First-principles data

CsK3Cd2Pb2 (space group Pm) / r²SCAN / average partial charge on cesium by Bader partitioning 0.63 e / average partial charge on potassium by Bader partitioning 0.73 e / average partial charge on cadmium by Bader partitioning -0.27 e / average partial charge on lead by Bader partitioning -1.14 e
MnNiSe2 (space group #123) / r2SCAN+rVV10 / absorption cross section per unit volume of a small sphere in water from 400 to 700 nm 13 μm²/μm³ / absorption cross section per unit volume of a small sphere in water from 700 to 1350 nm 3.0 μm²/μm³